Relaxed structures from a DFT study of these cases:
- a 2-atom Bi cluster on bare β-Mo2N(001)
- a single Bi adatom on bare β-Mo2N(001)
- a 3-atom Bi cluster on bare β-Mo2N(001)
- a 4-atom Bi cluster on bare β-Mo2N(001)
- a 5-atom Bi cluster on bare β-Mo2N(001)
- a 6-atom Bi cluster on bare β-Mo2N(001)

They can include metastable forms and reference structures, such as a clean host or a free molecule. Learned potentials proposed many of the starting structures, and made any amorphous part.

A slab (Bi5Mo64N32), relaxed in RPBE with the first 48 atoms held:
101
Lattice="12.0144 0 0 0 12.0144 0 0 0 24.9" pbc="T T F"
Mo 3.004 0 2
Mo 9.011 0 2
Mo 0 3.004 2
Mo 6.007 3.004 2
Mo 3.004 6.007 2
Mo 9.011 6.007 2
Mo 0 9.011 2
Mo 6.007 9.011 2
N 4.505 1.502 2.11
N 10.513 1.502 2.11
N 1.502 4.505 2.11
N 7.509 4.505 2.11
N 4.505 7.509 2.11
N 10.513 7.509 2.11
N 1.502 10.513 2.11
N 7.509 10.513 2.11
Mo 0 0 2.221
Mo 6.007 0 2.221
Mo 3.004 3.004 2.221
Mo 9.011 3.004 2.221
Mo 0 6.007 2.221
Mo 6.007 6.007 2.221
Mo 3.004 9.011 2.221
Mo 9.011 9.011 2.221
Mo 1.502 1.502 3.975
Mo 7.509 1.502 3.975
Mo 4.505 4.505 3.975
Mo 10.513 4.505 3.975
Mo 1.502 7.509 3.975
Mo 7.509 7.509 3.975
Mo 4.505 10.513 3.975
Mo 10.513 10.513 3.975
N 3.004 0 4.085
N 9.011 0 4.085
N 0 3.004 4.085
N 6.007 3.004 4.085
N 3.004 6.007 4.085
N 9.011 6.007 4.085
N 0 9.011 4.085
N 6.007 9.011 4.085
Mo 4.505 1.502 4.196
Mo 10.513 1.502 4.196
Mo 1.502 4.505 4.196
Mo 7.509 4.505 4.196
Mo 4.505 7.509 4.196
Mo 10.513 7.509 4.196
Mo 1.502 10.513 4.196
Mo 7.509 10.513 4.196
N 1.494 1.494 6.118
N 7.504 1.502 6.099
N 4.513 4.513 6.118
N 10.517 4.505 6.099
N 1.502 7.504 6.099
N 7.516 7.516 6.143
Mo 9.011 9.011 6.101
N 4.505 10.518 6.099
N 10.506 10.506 6.143
Mo 3.004 3.004 6.222
Mo 9.011 3.004 6.223
Mo 12.003 6.019 6.25
Mo 3.003 9.011 6.223
Mo 6.019 12.003 6.25
Mo 3.028 0.025 6.326
Mo 9.043 0.04 6.315
Mo 0.025 3.028 6.326
Mo 5.982 2.979 6.326
Mo 2.979 5.982 6.326
Mo 6.029 6.029 6.265
Mo 8.979 5.968 6.315
Mo 0.039 9.043 6.315
Mo 5.968 8.979 6.315
Mo 11.992 11.993 6.265
Mo 4.491 1.516 8.044
Mo 1.516 4.492 8.044
Mo 1.54 1.54 8.116
Mo 10.467 1.476 8.094
Mo 4.468 4.468 8.116
Mo 7.555 4.532 8.094
Mo 4.532 7.555 8.094
N 9.011 9.011 8.132
Mo 1.476 10.467 8.094
Mo 7.555 1.425 8.158
Mo 10.467 4.582 8.158
Mo 7.377 7.377 8.214
Mo 10.496 7.526 8.169
Mo 1.425 7.555 8.158
Mo 4.582 10.467 8.158
Mo 7.526 10.496 8.169
Mo 10.645 10.645 8.214
N 0.103 0.103 8.435
N 5.937 0.071 8.394
N 9.011 3.004 8.354
N 0.071 5.937 8.394
N 5.905 5.905 8.435
N 3.004 9.011 8.354
N 3.004 3.004 8.501
Bi 9.031 0.149 10.365
Bi 8.991 5.857 10.366
Bi 0.149 9.031 10.365
Bi 5.857 8.991 10.365
Bi 9.01 9.009 10.961

A slab (Bi5Mo64N32, net moment 0.2 μB), relaxed in r2SCAN+rVV10 with the first 48 atoms held:
101
Lattice="12.0144 0 0 0 12.0144 0 0 0 24.9" pbc="T T F"
Mo 3.004 0 2
Mo 9.011 0 2
Mo 0 3.004 2
Mo 6.007 3.004 2
Mo 3.004 6.007 2
Mo 9.011 6.007 2
Mo 0 9.011 2
Mo 6.007 9.011 2
N 4.505 1.502 2.11
N 10.513 1.502 2.11
N 1.502 4.505 2.11
N 7.509 4.505 2.11
N 4.505 7.509 2.11
N 10.513 7.509 2.11
N 1.502 10.513 2.11
N 7.509 10.513 2.11
Mo 0 0 2.221
Mo 6.007 0 2.221
Mo 3.004 3.004 2.221
Mo 9.011 3.004 2.221
Mo 0 6.007 2.221
Mo 6.007 6.007 2.221
Mo 3.004 9.011 2.221
Mo 9.011 9.011 2.221
Mo 1.502 1.502 3.975
Mo 7.509 1.502 3.975
Mo 4.505 4.505 3.975
Mo 10.513 4.505 3.975
Mo 1.502 7.509 3.975
Mo 7.509 7.509 3.975
Mo 4.505 10.513 3.975
Mo 10.513 10.513 3.975
N 3.004 0 4.085
N 9.011 0 4.085
N 0 3.004 4.085
N 6.007 3.004 4.085
N 3.004 6.007 4.085
N 9.011 6.007 4.085
N 0 9.011 4.085
N 6.007 9.011 4.085
Mo 4.505 1.502 4.196
Mo 10.513 1.502 4.196
Mo 1.502 4.505 4.196
Mo 7.509 4.505 4.196
Mo 4.505 7.509 4.196
Mo 10.513 7.509 4.196
Mo 1.502 10.513 4.196
Mo 7.509 10.513 4.196
Mo 12.01 0.017 5.925
N 10.512 10.519 6.05
N 1.494 1.495 6.058
N 7.516 1.49 6.085
N 4.503 4.482 6.081
N 10.51 4.508 6.068
Mo 0.019 6.006 6.088
N 1.503 7.509 6.083
N 7.502 7.507 6.074
Mo 2.999 8.996 6.091
N 4.501 10.511 6.07
Mo 3.014 2.981 6.204
Mo 9.037 3.006 6.196
Mo 6.002 5.978 6.17
Mo 9.012 9.032 6.185
Mo 6.002 11.99 6.196
Mo 3.016 0.011 6.303
Mo 6.025 2.984 6.294
Mo 11.99 2.973 6.289
Mo 2.996 6.005 6.3
Mo 8.987 5.983 6.291
Mo 6.032 9.03 6.295
Mo 11.981 9.01 6.315
Mo 9.008 11.992 6.304
N 12.01 0.04 7.937
Mo 10.524 1.487 7.948
Mo 4.531 1.488 7.965
Mo 1.566 4.539 8.004
Mo 7.516 4.493 7.962
Mo 4.48 7.431 8.006
Mo 10.525 7.5 7.994
Mo 1.451 10.521 8.037
Mo 7.491 10.489 7.975
Mo 7.51 1.505 8.065
Mo 1.547 1.554 8.059
Mo 10.459 4.427 8.063
Mo 4.47 4.556 8.101
N 11.993 5.912 8.13
Mo 7.524 7.522 8.055
N 3.105 9.012 8.13
Mo 10.464 10.451 8.092
Mo 4.559 10.564 8.065
Mo 1.495 7.526 8.175
N 6.094 5.977 8.325
N 6.049 0.013 8.403
N 3.075 2.957 8.357
N 8.982 2.966 8.4
N 8.978 9.007 8.377
Bi 2.998 5.967 10.182
Bi 11.639 11.532 10.516
Bi 11.519 7.119 10.659
Bi 2.019 9.292 10.691
Bi 11.703 9.381 12.615

A slab (Bi5Mo64N32), relaxed in RPBE with the first 48 atoms held:
101
Lattice="12.0144 0 0 0 12.0144 0 0 0 24.9" pbc="T T F"
Mo 3.004 0 2
Mo 9.011 0 2
Mo 0 3.004 2
Mo 6.007 3.004 2
Mo 3.004 6.007 2
Mo 9.011 6.007 2
Mo 0 9.011 2
Mo 6.007 9.011 2
N 4.505 1.502 2.11
N 10.513 1.502 2.11
N 1.502 4.505 2.11
N 7.509 4.505 2.11
N 4.505 7.509 2.11
N 10.513 7.509 2.11
N 1.502 10.513 2.11
N 7.509 10.513 2.11
Mo 0 0 2.221
Mo 6.007 0 2.221
Mo 3.004 3.004 2.221
Mo 9.011 3.004 2.221
Mo 0 6.007 2.221
Mo 6.007 6.007 2.221
Mo 3.004 9.011 2.221
Mo 9.011 9.011 2.221
Mo 1.502 1.502 3.975
Mo 7.509 1.502 3.975
Mo 4.505 4.505 3.975
Mo 10.513 4.505 3.975
Mo 1.502 7.509 3.975
Mo 7.509 7.509 3.975
Mo 4.505 10.513 3.975
Mo 10.513 10.513 3.975
N 3.004 0 4.085
N 9.011 0 4.085
N 0 3.004 4.085
N 6.007 3.004 4.085
N 3.004 6.007 4.085
N 9.011 6.007 4.085
N 0 9.011 4.085
N 6.007 9.011 4.085
Mo 4.505 1.502 4.196
Mo 10.513 1.502 4.196
Mo 1.502 4.505 4.196
Mo 7.509 4.505 4.196
Mo 4.505 7.509 4.196
Mo 10.513 7.509 4.196
Mo 1.502 10.513 4.196
Mo 7.509 10.513 4.196
Mo -0.001 0.002 6.125
N 1.507 1.506 6.102
N 7.516 1.494 6.133
N 4.506 4.496 6.13
N 10.51 4.508 6.114
N 1.503 7.511 6.129
N 7.502 7.512 6.129
N 4.498 10.51 6.126
N 10.509 10.512 6.072
Mo 0.023 6.011 6.188
Mo 3.023 2.997 6.258
Mo 6.025 2.992 6.346
Mo 9.033 3.005 6.256
Mo 11.988 2.975 6.337
Mo 5.995 5.984 6.256
Mo 8.993 5.995 6.34
Mo 2.984 8.992 6.252
Mo 6.025 9.029 6.347
Mo 9.018 9.036 6.251
Mo 6.008 11.996 6.252
Mo 3.001 6.009 6.363
Mo 12 9.034 6.369
Mo 3.004 12.012 6.352
Mo 9.016 12.006 6.358
Mo 1.528 1.543 8.117
Mo 4.524 1.487 8.052
Mo 7.51 1.504 8.139
Mo 10.515 1.503 8.06
Mo 1.567 4.526 8.1
Mo 7.517 4.493 8.056
Mo 10.471 4.452 8.133
Mo 4.473 7.44 8.128
Mo 7.513 7.515 8.131
Mo 10.509 7.495 8.095
Mo 1.461 10.497 8.129
Mo 7.49 10.492 8.066
Mo 4.55 10.557 8.138
N 0.003 0.035 8.2
Mo 4.475 4.556 8.188
Mo 1.493 7.533 8.25
Mo 10.47 10.487 8.172
N 12.006 5.929 8.257
N 3.061 2.945 8.445
N 6.085 5.985 8.449
N 3.088 9.04 8.353
N 6.041 0.012 8.498
N 8.991 2.98 8.497
N 8.979 9.012 8.454
Bi 2.997 5.956 10.34
Bi 11.387 7.001 10.844
Bi 11.174 11.47 10.847
Bi 1.684 9.348 10.978
Bi 11.277 9.247 12.883

A slab (Bi6Mo64N32), relaxed in PBEsol with the first 48 atoms held:
102
Lattice="12.0144 0 0 0 12.0144 0 0 0 24.9" pbc="T T F"
Mo 3.004 0 2
Mo 9.011 0 2
Mo 0 3.004 2
Mo 6.007 3.004 2
Mo 3.004 6.007 2
Mo 9.011 6.007 2
Mo 0 9.011 2
Mo 6.007 9.011 2
N 4.505 1.502 2.11
N 10.513 1.502 2.11
N 1.502 4.505 2.11
N 7.509 4.505 2.11
N 4.505 7.509 2.11
N 10.513 7.509 2.11
N 1.502 10.513 2.11
N 7.509 10.513 2.11
Mo 0 0 2.221
Mo 6.007 0 2.221
Mo 3.004 3.004 2.221
Mo 9.011 3.004 2.221
Mo 0 6.007 2.221
Mo 6.007 6.007 2.221
Mo 3.004 9.011 2.221
Mo 9.011 9.011 2.221
Mo 1.502 1.502 3.975
Mo 7.509 1.502 3.975
Mo 4.505 4.505 3.975
Mo 10.513 4.505 3.975
Mo 1.502 7.509 3.975
Mo 7.509 7.509 3.975
Mo 4.505 10.513 3.975
Mo 10.513 10.513 3.975
N 3.004 0 4.085
N 9.011 0 4.085
N 0 3.004 4.085
N 6.007 3.004 4.085
N 3.004 6.007 4.085
N 9.011 6.007 4.085
N 0 9.011 4.085
N 6.007 9.011 4.085
Mo 4.505 1.502 4.196
Mo 10.513 1.502 4.196
Mo 1.502 4.505 4.196
Mo 7.509 4.505 4.196
Mo 4.505 7.509 4.196
Mo 10.513 7.509 4.196
Mo 1.502 10.513 4.196
Mo 7.509 10.513 4.196
N 1.507 1.495 6.041
Mo 9.011 3.004 6.044
N 4.5 4.513 6.041
N 7.502 7.514 6.041
N 10.52 10.507 6.041
N 7.511 1.503 6.064
Mo 3.003 3.003 6.145
N 10.511 4.504 6.064
Mo 5.986 6.029 6.137
N 1.497 7.505 6.059
Mo 9.011 9.011 6.146
N 4.51 10.517 6.059
Mo 0.022 11.993 6.136
Mo 6.029 0.022 6.173
Mo 0.05 3.036 6.229
Mo 5.957 2.971 6.229
Mo 11.992 5.985 6.173
Mo 9.043 6.058 6.229
Mo 3.004 9.011 6.152
Mo 8.979 11.964 6.229
Mo 3.018 6.026 6.256
Mo 0.019 9.025 6.256
Mo 5.989 8.997 6.256
Mo 2.99 11.996 6.256
Mo 4.479 7.536 7.949
Mo 1.529 10.486 7.949
Mo 1.452 1.519 8.045
Mo 10.499 1.515 8.005
Mo 4.554 1.561 8.011
Mo 1.453 4.446 8.01
Mo 4.556 4.489 8.045
Mo 7.523 4.492 8.005
Mo 1.522 7.53 8.027
Mo 7.526 7.459 8.045
Mo 10.453 7.461 8.01
Mo 4.485 10.493 8.027
Mo 7.569 10.561 8.01
Mo 10.495 10.563 8.045
Mo 7.425 1.417 8.089
N 9.011 3.004 8.06
Mo 10.597 4.59 8.089
N 3.004 3.004 8.245
N 5.932 6.082 8.239
N 9.011 9.011 8.244
N 0.075 11.939 8.239
N 0.07 6.077 8.292
N 3.004 9.011 8.35
N 5.937 11.944 8.292
Bi 9.079 0.048 10.111
Bi 11.967 2.936 10.111
Bi 6.055 3.072 10.111
Bi 8.943 5.96 10.111
Bi 7.999 1.992 12.251
Bi 10.036 4.029 12.256

A slab (Bi6Mo64N32), relaxed in PBEsol with the first 48 atoms held:
102
Lattice="12.0144 0 0 0 12.0144 0 0 0 24.9" pbc="T T F"
Mo 3.004 0 2
Mo 9.011 0 2
Mo 0 3.004 2
Mo 6.007 3.004 2
Mo 3.004 6.007 2
Mo 9.011 6.007 2
Mo 0 9.011 2
Mo 6.007 9.011 2
N 4.505 1.502 2.11
N 10.513 1.502 2.11
N 1.502 4.505 2.11
N 7.509 4.505 2.11
N 4.505 7.509 2.11
N 10.513 7.509 2.11
N 1.502 10.513 2.11
N 7.509 10.513 2.11
Mo 0 0 2.221
Mo 6.007 0 2.221
Mo 3.004 3.004 2.221
Mo 9.011 3.004 2.221
Mo 0 6.007 2.221
Mo 6.007 6.007 2.221
Mo 3.004 9.011 2.221
Mo 9.011 9.011 2.221
Mo 1.502 1.502 3.975
Mo 7.509 1.502 3.975
Mo 4.505 4.505 3.975
Mo 10.513 4.505 3.975
Mo 1.502 7.509 3.975
Mo 7.509 7.509 3.975
Mo 4.505 10.513 3.975
Mo 10.513 10.513 3.975
N 3.004 0 4.085
N 9.011 0 4.085
N 0 3.004 4.085
N 6.007 3.004 4.085
N 3.004 6.007 4.085
N 9.011 6.007 4.085
N 0 9.011 4.085
N 6.007 9.011 4.085
Mo 4.505 1.502 4.196
Mo 10.513 1.502 4.196
Mo 1.502 4.505 4.196
Mo 7.509 4.505 4.196
Mo 4.505 7.509 4.196
Mo 10.513 7.509 4.196
Mo 1.502 10.513 4.196
Mo 7.509 10.513 4.196
Mo 6.03 0.015 6.022
N 1.495 1.499 6.05
N 7.518 1.509 6.035
N 10.51 4.51 6.048
N 7.511 7.505 6.048
N 4.512 10.516 6.05
N 10.503 10.506 6.034
Mo 11.992 12 6.024
N 4.5 4.499 6.055
Mo 0.003 6.011 6.128
Mo 6.004 6.003 6.128
N 1.507 7.515 6.055
Mo 3.004 0 6.217
Mo 9.011 0 6.221
Mo 2.994 3.006 6.179
Mo 6.039 3.028 6.245
Mo 8.992 3.016 6.153
Mo 3.004 6.007 6.243
Mo 9.011 6.007 6.23
Mo 3.012 9.008 6.178
Mo 9.03 8.999 6.153
Mo 11.982 8.986 6.245
Mo 0.015 3.005 6.255
Mo 5.992 9.01 6.255
N 11.945 0.02 8.048
Mo 4.543 1.439 7.997
Mo 7.553 1.601 8.041
Mo 10.568 1.553 7.951
Mo 10.549 4.45 8.047
Mo 1.428 4.47 7.997
Mo 7.466 4.495 7.983
Mo 4.578 7.545 7.997
Mo 10.555 7.519 7.983
Mo 7.471 7.564 8.047
Mo 10.468 10.413 8.041
Mo 7.453 10.461 7.95
Mo 1.464 10.576 7.999
N 6.076 11.994 8.046
Mo 1.565 1.558 8.09
Mo 4.538 4.422 8.063
Mo 1.469 7.592 8.062
Mo 4.441 10.455 8.089
N -0.001 6.015 8.23
N 6.008 5.999 8.23
N 3.01 3.036 8.277
N 9.02 3.048 8.268
N 2.996 8.978 8.277
N 9.002 8.966 8.267
Bi 5.987 2.908 10.115
Bi 12.006 2.934 10.135
Bi 0.019 9.105 10.115
Bi 6.015 9.08 10.134
Bi 4.488 0.028 10.634
Bi 1.507 11.984 10.638

A slab (Bi6Mo64N32), relaxed in PBEsol with the first 48 atoms held:
102
Lattice="12.0144 0 0 0 12.0144 0 0 0 24.9" pbc="T T F"
Mo 3.004 0 2
Mo 9.011 0 2
Mo 0 3.004 2
Mo 6.007 3.004 2
Mo 3.004 6.007 2
Mo 9.011 6.007 2
Mo 0 9.011 2
Mo 6.007 9.011 2
N 4.505 1.502 2.11
N 10.513 1.502 2.11
N 1.502 4.505 2.11
N 7.509 4.505 2.11
N 4.505 7.509 2.11
N 10.513 7.509 2.11
N 1.502 10.513 2.11
N 7.509 10.513 2.11
Mo 0 0 2.221
Mo 6.007 0 2.221
Mo 3.004 3.004 2.221
Mo 9.011 3.004 2.221
Mo 0 6.007 2.221
Mo 6.007 6.007 2.221
Mo 3.004 9.011 2.221
Mo 9.011 9.011 2.221
Mo 1.502 1.502 3.975
Mo 7.509 1.502 3.975
Mo 4.505 4.505 3.975
Mo 10.513 4.505 3.975
Mo 1.502 7.509 3.975
Mo 7.509 7.509 3.975
Mo 4.505 10.513 3.975
Mo 10.513 10.513 3.975
N 3.004 0 4.085
N 9.011 0 4.085
N 0 3.004 4.085
N 6.007 3.004 4.085
N 3.004 6.007 4.085
N 9.011 6.007 4.085
N 0 9.011 4.085
N 6.007 9.011 4.085
Mo 4.505 1.502 4.196
Mo 10.513 1.502 4.196
Mo 1.502 4.505 4.196
Mo 7.509 4.505 4.196
Mo 4.505 7.509 4.196
Mo 10.513 7.509 4.196
Mo 1.502 10.513 4.196
Mo 7.509 10.513 4.196
N 1.508 1.497 6.04
N 4.51 4.499 6.04
Mo 0 6.007 6.013
N 7.505 7.515 6.04
N 10.507 10.517 6.04
Mo 0 0 6.147
Mo 6.007 0 6.147
N 7.514 1.506 6.056
Mo 3.019 2.988 6.135
N 10.515 4.508 6.06
Mo 6.007 6.007 6.147
N 1.5 7.507 6.06
Mo 8.996 9.026 6.135
N 4.501 10.508 6.056
Mo 11.978 2.95 6.229
Mo 9.031 3.024 6.171
Mo 3.057 6.044 6.229
Mo 8.957 5.971 6.228
Mo 2.984 8.991 6.171
Mo 0.036 9.065 6.228
Mo 3.018 0.013 6.257
Mo 5.994 2.989 6.257
Mo 6.02 9.026 6.257
Mo 8.996 12.002 6.257
Mo 4.532 1.475 7.937
Mo 7.482 10.54 7.937
Mo 7.485 1.479 8.02
Mo 10.574 1.548 8.006
Mo 1.484 1.556 8.041
Mo 1.482 4.526 7.995
Mo 4.452 4.523 8.041
Mo 7.556 4.567 8.006
N 0 6.007 8.031
Mo 4.459 7.447 8.006
Mo 7.563 7.492 8.041
Mo 10.533 7.489 7.995
Mo 1.44 10.466 8.006
Mo 4.529 10.537 8.02
Mo 10.53 10.459 8.041
Mo 10.414 4.407 8.082
Mo 1.6 7.608 8.082
N 0 0 8.248
N 3.082 2.925 8.239
N 6.007 6.007 8.248
N 8.932 9.089 8.239
N 8.935 2.928 8.293
N 3.08 9.087 8.293
N 6.007 0 8.354
Bi 0.063 3.07 10.106
Bi 2.938 5.945 10.106
Bi 9.077 6.07 10.105
Bi 11.952 8.945 10.106
Bi 10.994 4.987 12.275
Bi 1.017 7.024 12.274

A slab (Bi6Mo64N32, net moment 0.4 μB), relaxed in r2SCAN+rVV10 with the first 48 atoms held:
102
Lattice="12.0144 0 0 0 12.0144 0 0 0 24.9" pbc="T T F"
Mo 3.004 0 2
Mo 9.011 0 2
Mo 0 3.004 2
Mo 6.007 3.004 2
Mo 3.004 6.007 2
Mo 9.011 6.007 2
Mo 0 9.011 2
Mo 6.007 9.011 2
N 4.505 1.502 2.11
N 10.513 1.502 2.11
N 1.502 4.505 2.11
N 7.509 4.505 2.11
N 4.505 7.509 2.11
N 10.513 7.509 2.11
N 1.502 10.513 2.11
N 7.509 10.513 2.11
Mo 0 0 2.221
Mo 6.007 0 2.221
Mo 3.004 3.004 2.221
Mo 9.011 3.004 2.221
Mo 0 6.007 2.221
Mo 6.007 6.007 2.221
Mo 3.004 9.011 2.221
Mo 9.011 9.011 2.221
Mo 1.502 1.502 3.975
Mo 7.509 1.502 3.975
Mo 4.505 4.505 3.975
Mo 10.513 4.505 3.975
Mo 1.502 7.509 3.975
Mo 7.509 7.509 3.975
Mo 4.505 10.513 3.975
Mo 10.513 10.513 3.975
N 3.004 0 4.085
N 9.011 0 4.085
N 0 3.004 4.085
N 6.007 3.004 4.085
N 3.004 6.007 4.085
N 9.011 6.007 4.085
N 0 9.011 4.085
N 6.007 9.011 4.085
Mo 4.505 1.502 4.196
Mo 10.513 1.502 4.196
Mo 1.502 4.505 4.196
Mo 7.509 4.505 4.196
Mo 4.505 7.509 4.196
Mo 10.513 7.509 4.196
Mo 1.502 10.513 4.196
Mo 7.509 10.513 4.196
Mo 6.03 0.013 6.003
N 7.514 1.5 6.05
Mo 11.99 12.002 6.003
N 1.491 1.493 6.076
N 4.494 4.496 6.069
N 10.506 4.505 6.063
Mo 0.006 6.011 6.118
Mo 6.002 6.003 6.118
N 1.511 7.515 6.069
N 7.513 7.506 6.064
N 4.513 10.518 6.073
N 10.505 10.51 6.05
Mo 2.991 3.006 6.202
Mo 8.984 3.014 6.173
Mo 3.017 9.006 6.202
Mo 9.037 9 6.174
Mo 3.002 -0.001 6.255
Mo 0.014 3.001 6.285
Mo 6.042 3.028 6.272
Mo 3.003 6.007 6.279
Mo 9.011 6.007 6.256
Mo 5.992 9.011 6.284
Mo 11.98 8.986 6.274
Mo 9.009 12.013 6.253
N 11.944 0.02 8.038
Mo 4.55 1.429 8.021
Mo 10.576 1.553 7.971
Mo 1.417 4.467 8.015
Mo 7.458 4.501 8
Mo 4.591 7.548 8.016
Mo 10.565 7.515 7.997
Mo 7.445 10.463 7.971
Mo 1.46 10.588 8.022
N 6.078 11.995 8.039
Mo 1.581 1.575 8.13
Mo 7.57 1.626 8.074
Mo 4.545 4.404 8.092
Mo 10.551 4.44 8.073
Mo 1.465 7.612 8.093
Mo 7.474 7.576 8.073
Mo 4.428 10.44 8.127
Mo 10.453 10.39 8.074
N 0.004 6.016 8.236
N 6.005 6.001 8.237
N 3.018 3.045 8.322
N 9.027 3.066 8.307
N 8.996 8.95 8.309
N 2.991 8.971 8.323
Bi 5.997 2.898 10.166
Bi 12 2.935 10.186
Bi 0.014 9.116 10.165
Bi 6.024 9.086 10.185
Bi 4.481 0.024 10.683
Bi 1.497 11.997 10.694

A slab (Bi6Mo64N32), relaxed in RPBE with the first 48 atoms held:
102
Lattice="12.0144 0 0 0 12.0144 0 0 0 24.9" pbc="T T F"
Mo 3.004 0 2
Mo 9.011 0 2
Mo 0 3.004 2
Mo 6.007 3.004 2
Mo 3.004 6.007 2
Mo 9.011 6.007 2
Mo 0 9.011 2
Mo 6.007 9.011 2
N 4.505 1.502 2.11
N 10.513 1.502 2.11
N 1.502 4.505 2.11
N 7.509 4.505 2.11
N 4.505 7.509 2.11
N 10.513 7.509 2.11
N 1.502 10.513 2.11
N 7.509 10.513 2.11
Mo 0 0 2.221
Mo 6.007 0 2.221
Mo 3.004 3.004 2.221
Mo 9.011 3.004 2.221
Mo 0 6.007 2.221
Mo 6.007 6.007 2.221
Mo 3.004 9.011 2.221
Mo 9.011 9.011 2.221
Mo 1.502 1.502 3.975
Mo 7.509 1.502 3.975
Mo 4.505 4.505 3.975
Mo 10.513 4.505 3.975
Mo 1.502 7.509 3.975
Mo 7.509 7.509 3.975
Mo 4.505 10.513 3.975
Mo 10.513 10.513 3.975
N 3.004 0 4.085
N 9.011 0 4.085
N 0 3.004 4.085
N 6.007 3.004 4.085
N 3.004 6.007 4.085
N 9.011 6.007 4.085
N 0 9.011 4.085
N 6.007 9.011 4.085
Mo 4.505 1.502 4.196
Mo 10.513 1.502 4.196
Mo 1.502 4.505 4.196
Mo 7.509 4.505 4.196
Mo 4.505 7.509 4.196
Mo 10.513 7.509 4.196
Mo 1.502 10.513 4.196
Mo 7.509 10.513 4.196
Mo 6.023 0.015 6.13
N 1.497 1.499 6.109
N 7.517 1.511 6.09
N 4.497 4.497 6.119
N 10.514 4.508 6.108
N 1.51 7.516 6.119
N 7.508 7.507 6.108
N 4.51 10.515 6.11
N 10.505 10.504 6.089
Mo 11.998 12 6.13
Mo 8.995 3.012 6.233
Mo 0.005 6.009 6.226
Mo 6.002 6.005 6.225
Mo 9.026 9.003 6.233
Mo 3.005 0 6.294
Mo 9.011 0 6.297
Mo 0.006 2.999 6.338
Mo 2.996 2.995 6.276
Mo 6.031 3.025 6.324
Mo 3.004 6.007 6.325
Mo 9.011 6.007 6.306
Mo 3.012 9.019 6.275
Mo 6.001 9.015 6.338
Mo 11.99 8.988 6.322
Mo 4.539 1.445 8.138
Mo 7.542 1.6 8.141
Mo 10.557 1.556 8.073
Mo 1.44 4.47 8.12
Mo 7.478 4.499 8.093
Mo 4.566 7.543 8.119
Mo 10.545 7.515 8.094
Mo 10.481 10.413 8.141
Mo 7.466 10.458 8.072
Mo 1.467 10.568 8.133
N 11.939 0.021 8.188
Mo 1.548 1.546 8.2
Mo 4.551 4.43 8.171
Mo 10.556 4.46 8.151
Mo 1.455 7.584 8.171
Mo 7.466 7.554 8.15
Mo 4.46 10.468 8.202
N 6.083 11.994 8.188
N 3.014 3.033 8.41
N 9.02 3.05 8.393
N 0 6.014 8.379
N 6.007 5.999 8.378
N 2.993 8.981 8.408
N 9.002 8.964 8.392
Bi 6.012 2.929 10.324
Bi 12.001 2.956 10.34
Bi -0.001 9.092 10.323
Bi 6.021 9.053 10.34
Bi 4.535 0.016 10.873
Bi 1.507 12.001 10.861

A slab (Bi6Mo64N32, net moment 0.1 μB), relaxed in r2SCAN+rVV10 with the first 48 atoms held:
102
Lattice="12.0144 0 0 0 12.0144 0 0 0 24.9" pbc="T T F"
Mo 3.004 0 2
Mo 9.011 0 2
Mo 0 3.004 2
Mo 6.007 3.004 2
Mo 3.004 6.007 2
Mo 9.011 6.007 2
Mo 0 9.011 2
Mo 6.007 9.011 2
N 4.505 1.502 2.11
N 10.513 1.502 2.11
N 1.502 4.505 2.11
N 7.509 4.505 2.11
N 4.505 7.509 2.11
N 10.513 7.509 2.11
N 1.502 10.513 2.11
N 7.509 10.513 2.11
Mo 0 0 2.221
Mo 6.007 0 2.221
Mo 3.004 3.004 2.221
Mo 9.011 3.004 2.221
Mo 0 6.007 2.221
Mo 6.007 6.007 2.221
Mo 3.004 9.011 2.221
Mo 9.011 9.011 2.221
Mo 1.502 1.502 3.975
Mo 7.509 1.502 3.975
Mo 4.505 4.505 3.975
Mo 10.513 4.505 3.975
Mo 1.502 7.509 3.975
Mo 7.509 7.509 3.975
Mo 4.505 10.513 3.975
Mo 10.513 10.513 3.975
N 3.004 0 4.085
N 9.011 0 4.085
N 0 3.004 4.085
N 6.007 3.004 4.085
N 3.004 6.007 4.085
N 9.011 6.007 4.085
N 0 9.011 4.085
N 6.007 9.011 4.085
Mo 4.505 1.502 4.196
Mo 10.513 1.502 4.196
Mo 1.502 4.505 4.196
Mo 7.509 4.505 4.196
Mo 4.505 7.509 4.196
Mo 10.513 7.509 4.196
Mo 1.502 10.513 4.196
Mo 7.509 10.513 4.196
N 1.508 1.495 6.05
N 4.51 4.496 6.05
Mo -0.001 6.007 5.993
N 7.503 7.516 6.05
N 10.503 10.517 6.049
Mo 0 0 6.147
N 7.516 1.509 6.074
Mo 3.022 2.985 6.147
N 10.519 4.511 6.084
Mo 6.007 6.007 6.147
N 1.493 7.5 6.086
Mo 8.992 9.029 6.147
N 4.496 10.503 6.074
Mo 6.008 0 6.166
Mo 9.033 3.026 6.196
Mo 2.98 8.988 6.196
Mo 3.021 0.015 6.29
Mo 11.969 2.942 6.257
Mo 5.991 2.985 6.29
Mo 8.949 5.961 6.257
Mo 3.065 6.052 6.258
Mo 6.022 9.028 6.289
Mo 0.045 9.072 6.258
Mo 8.992 11.998 6.29
Mo 4.533 1.474 7.957
Mo 10.583 1.551 8.03
Mo 1.472 4.535 8.021
Mo 7.558 4.575 8.03
N 0 6.007 8.022
Mo 4.457 7.439 8.03
Mo 10.542 7.479 8.021
Mo 1.432 10.464 8.03
Mo 7.482 10.54 7.957
Mo 7.479 1.472 8.051
Mo 1.48 1.572 8.065
Mo 10.389 4.381 8.12
Mo 4.436 4.527 8.065
Mo 7.579 7.487 8.065
Mo 1.627 7.635 8.12
Mo 10.534 10.443 8.065
Mo 4.536 10.543 8.05
N 0 0 8.263
N 3.085 2.922 8.269
N 8.914 2.906 8.342
N 6.008 6.007 8.263
N 3.102 9.109 8.342
N 8.929 9.092 8.269
N 6.007 0 8.408
Bi 0.064 3.07 10.157
Bi 2.939 5.942 10.156
Bi 9.078 6.072 10.157
Bi 11.949 8.947 10.156
Bi 10.996 4.989 12.33
Bi 1.028 7.035 12.328
